TaTiMoAl8Ni (space group P3m1) was studied in HSE06 (remark: doubtful: it includes the strain energy of another functional's geometry), where its formation energy equals -0.32 eV per atom.
Within PBEsol, hexagonal NdAgSn (space group P6_3mc) is found to have a formation energy of -0.60 eV per atom.
Within AM05, rhombohedral Rb5CuSb2 (space group R-3m) is found to have a formation energy of -0.36 eV per atom.
Within rVV10, trigonal YGaN2 (space group P3m1) (remark: doubtful: it includes the strain energy of another functional's geometry) is found to have a formation energy of -0.89 eV per atom.
Within PBEsol+D3, an ultrathin sheet of monoclinic SnGeSb4Te8 (space group Pm) (1L) (remark: doubtful: it includes the strain energy of another functional's geometry) is found to have a formation energy of -0.05 eV per atom.
Within r2SCAN, Cs2Li3I5 (space group C2/m) is found to have a formation energy of -1.67 eV per atom.
Within r²SCAN+D3(BJ), In2Ga2TeSe2S (space group Pm) is found to have a formation energy of -0.60 eV per atom.
monoclinic Ni5PdC2 (space group C2) was studied in PBEsol, where its formation energy equals 0.06 eV per atom.
rhombohedral HgB2SnO6 (space group R-3) was studied in LDA (remark: doubtful: it includes the strain energy of another functional's geometry), where its formation energy equals -2.04 eV per atom.
orthorhombic WPd3 (space group Pmmn) was studied in SevenNet-0 (machine-learned potential), where its formation energy equals -0.09 eV per atom.
Within MACE-MPA-0+D3(BJ) (machine-learned potential), orthorhombic CsVSe3 (space group C222_1) is found to have a formation energy of -0.88 eV per atom.
Within PBEsol, tetragonal CoGaGe (space group P4/nmm) is found to have a formation energy of -0.27 eV per atom.
CdMg4O5 (space group I-4) was studied in LDA (remark: doubtful: it includes the strain energy of another functional's geometry), where its formation energy equals -2.60 eV per atom.
Within LDA, monoclinic Y4Zr2As5P (space group Cm) (remark: doubtful: it includes the strain energy of another functional's geometry) is found to have a formation energy of -1.53 eV per atom.
Within PBEsol, orthorhombic ordered In0.5Ga0.5P (space group Cmmm) is found to have a formation energy of -0.22 eV per atom.
Within r²SCAN-L, tetragonal CaPd2SiP (space group I4mm) (remark: doubtful: it includes the strain energy of another functional's geometry) is found to have a formation energy of -0.81 eV per atom.
VCrFe2 (space group F-43m) was studied in r2SCAN (remark: doubtful), where its formation energy equals 0.13 eV per atom.
Within HSE06, monoclinic HfZrV2C3N (space group P2/m) is found to have a formation energy of -0.94 eV per atom.
Within HSE06, tetragonal Y6Au4AlGa (space group I4/mmm) is found to have a formation energy of -0.80 eV per atom.
Within HSE06, trigonal Ni2Al2Se5 (space group P-3m1) (remark: not the ground state; doubtful: it includes the strain energy of another functional's geometry) is found to have a formation energy of -0.59 eV per atom.
tetragonal SrZn2InGa (space group I4mm) was studied in HSE06 (remark: doubtful: it includes the strain energy of another functional's geometry), where its formation energy equals -0.33 eV per atom.
Within r2SCAN, Ba3SrTa2O9 (space group P-3m1) is found to have a formation energy of -3.31 eV per atom.
Within PBEsol, cubic MgFe3O4 (space group Pm-3m) is found to have a formation energy of -1.35 eV per atom.
Within r²SCAN+rVV10, orthorhombic PtGeTe (space group Pca2_1) (remark: doubtful: it includes the strain energy of another functional's geometry) is found to have a formation energy of -0.50 eV per atom.
ScAl2Si2 (space group P-3m1) was studied in PBEsol, where its formation energy equals -0.32 eV per atom.
Within vdW-DF2, rhombohedral Mg2Au4CuSn (space group R-3m) (remark: doubtful: it includes the strain energy of another functional's geometry) is found to have a formation energy of -0.25 eV per atom.
Within PBEsol, Sc2Pd3Al (space group P-3m1) is found to have a formation energy of -0.92 eV per atom.
orthorhombic AgSbSe (space group Pnma) was studied in MS-B86bl (remark: doubtful: it includes the strain energy of another functional's geometry), where its formation energy equals -0.05 eV per atom.
Within r2SCAN, monoclinic La5NO2S4 (space group C2/m) is found to have a formation energy of -2.85 eV per atom.
orthorhombic V8Au2AlSiB4 (space group Imm2) was studied in vdW-DF3-opt1 (remark: doubtful: it includes the strain energy of another functional's geometry), where its formation energy equals -0.31 eV per atom.
Within MS-PBEl, orthorhombic Ru5CoAl6 (space group Cmmm) (remark: doubtful: it includes the strain energy of another functional's geometry) is found to have a formation energy of -0.70 eV per atom.
Within LDA, Hf4Mn3Ir (space group Pmmm) (remark: doubtful: it includes the strain energy of another functional's geometry) is found to have a formation energy of -0.41 eV per atom.